- orthorhombic HfZrN in Cmmm, no. 65, (1,1) superlattice: PBEsol formation energy -1.40 eV atom⁻¹